Calculations on the reaction Ru(CO)3(dmbd·H)* + H2 → RuH(CO)3* + dmbd·H2 on methylated amorphous SiO2 (a model of SiOCH), with 2.8 Si-CH3 and 1.4 OH per nm², carrying the product of O-H* + Ru(dmbd)(CO)3 → O-Ru(CO)3(dmbd·H)* (lateral cell area 1.45 nm², under 10 Pa of gas) with transition-state theory on ωB97M-V//r2SCAN+rVV10 (remark: not checked against measurements; a higher saddle may lie on the way; one patch of a glass that a learned potential made; the slab may have a lower form) yield an Arrhenius activation energy at 250 °C, relative to the adsorbed state of 1.04 eV, a log10 k_fwd (k_fwd in s⁻¹, adsorbed reactant) at 250 °C of 1.4, a decadic logarithm of the reverse reaction rate constant, k in s⁻¹, at 250 °C of 3.5 and a decadic logarithm of the reaction probability per incident molecule at 250 °C of -11.3.